According to PET-OMat-S (machine-learned potential), tetragonal GaFeNi2N [P4/mmm] has a frequency of the lowest Γ-point optical mode (negative values denote imaginary frequencies) of 48.16 cm-1. According to MACE-MPA-0 (machine-learned potential), tetragonal PbHgS2 [P-4m2] has a frequency of the lowest Γ-point optical mode (negative values denote imaginary frequencies) of 21.49 cm-1.